Computed values

compound, symmetry, method, result
tetragonal Hf₃VO₈, #115, optB88-vdW, largest single-site spin moment (m_max) 1.040 μB
Sc3PbO, Pm-3m, SevenNet-l3i5 (machine-learned potential), formation energy per atom -1.6 eV/atom